Computed values

Formula; Functional; Elastic constant C33 [GPa]; Elastic constant C44 [GPa]; Hill-averaged Poisson ratio; Polycrystalline longitudinal elastic wave velocity vl [km/s]; Transverse acoustic velocity vT in polycrystalline form [km/s]; Elastic Debye temperature θD [K]
wurtzite magnesium telluride; LDA; 60.51; 10.17; 0.364; 3.737; 1.729; 182.1